Computed values

Compound  Case  Method  Remark  QTAIM charge of the attacked P center [e]  q<sub>Bader</sub>(double-bond O) [e]  net atomic charge of the molecule's F from Bader analysis [e]  net Bader charge on the transferring H [e]
phosphosilicate glass with one P to eight Si (modelled as Si32P4O74)  reaction P=O + HF → P(F)-OH of one molecule with one P=O bond, at one 1.45 Å bond picked for a low product, with the attacked P bonded to 4 O, and the double bond's O to 1 P, with the molecule beside it, before it reacts  r2SCAN+rVV10  the glass is a bond-switching model  3.79  -1.47  -0.80  0.74